Calculated properties

1. ordered GaSe0.5S0.5 in Pmn21, bismuth dopant on a selenium site (site 1 of 2), 1 in 8: r2SCAN+D3(BJ) (remark: doubtful) ΔE_sub 2.53 eV
2. BaSrCa2Zn2N4 in Amm2: r2SCAN+SOC cell volume per atom 18.7 Å3/atom
3. La2AlSi in Pmc21, (010) slab, 6.1 Å film: r2SCAN DOS within ~0.2 eV of E_F 1.125 states/eV per atom
4. HfTi4C2N3 in C2/m, (001) slab, 19.3 Å film: HSE06 (remark: doubtful: it includes the strain energy of another functional's geometry) specific surface energy 2.50 J/m2